Crystal, Method, Remark, Specific resistance [fΩ m²], Mean electron reflection probability [%], Landauer conductance per area [×10¹⁵ S/m²]
Σ53 (720)[001] symmetric tilt grain boundary in fcc Ir, LAK + Landauer transport, the same calculation in r2SCAN missed its lab check, 0.844, 62.9, 0.7454